harmonic transition-state theory on optB88-vdW//rev-vdW-DF2 run on the reaction Co(CH3CH(CH2)NC(CH3)NCH(CH3)CH3)* → Co* + CH3CH(CH2)NC(CH3)NCH(CH3)CH3* on Al/Co-terminated CoAl(110) (remark: the same calculation in rev-vdW-DF2 missed its lab check on barriers; the program warned about an electronic state; the barrier may be far too high, as the path may not begin at the reactant's lowest pose; DFT didn't follow the whole path) finished: log10 of the forward rate coefficient in s⁻¹ at 200 °C = 3.3, log10 of the forward rate coefficient in s⁻¹ at 300 °C = 5.0, log10 of the forward rate coefficient in s⁻¹ at 400 °C = 6.2, log10 kb (s⁻¹ per site, unit coverages) at 300 °C = 2.6
r²SCAN+rVV10 run on α-phase AlF3(11-20), reaction Al* + 3 F* + 3 Sn(acac)2(g) → Al vacancy + Al(acac)3(g) + 3 SnF(acac)(g) at a top Al atom (originally bonded to 5 F), 1.39 nm² cell (remark: this method missed its lab check on which materials etch) finished: overall reaction energy, normalized per atom removed = 2.38 eV
optB88-vdW on rev-vdW-DF2 geometries run on bare Mo(110) surface, ordered monolayer of the phosphonic acid C4H11O3P (R-PO(OH)2 → RPO3H* + ½ H2, R = butyl), 4.09 molecules per nm², 2 per cell (remark: not checked against measurements; noisy by about 0.05 eV) finished: work function Φ of the uncoated substrate = 4.85 eV
optB88-vdW//r²SCAN+rVV10 run on amorphous Si3N4 surface with 4.3 NH2 nm⁻² and 4.3 NH nm⁻², reaction [C4H10O3Si]H* + MoO2Cl2 → [C4H10O3Si]MoO2Cl* + HCl at a full inhibitor layer of butyltrihydroxysilane (bound by Si(nBu)(OH)3 + NH2* → SiC4H11O3* + NH3; 3.4 per nm²), 1.16 nm² cell (remark: not checked against measurements; its edge-sharing tetrahedra may be unusually reactive; one patch of a glass that a learned potential made; the separated products may be too high; the slab has a lower form) finished: E(separated products) − E(separated reactants) = 0.01 eV